Simulation summary

transition-state theory on rev-vdW-DF2//r2SCAN+rVV10 run on amorphous SiO2 with 4.1 OH per nm², MoO2Cl2 adsorbed on a full inhibitor layer of dichlorodimethylsilane (bound by SiMe2Cl2 + H* → SiC2H6Cl* + HCl; 2.8 per nm²), less one molecule per cell,, 1.45 nm² cell, gas at 10 Pa (remark: not checked against measurements; one patch of a glass that a learned potential made; the slab has a lower form; with estimated vibrations) finished: common logarithm of the fraction of sites occupied by the intact molecule at equilibrium at 400 °C, disregarding reactions = -9.7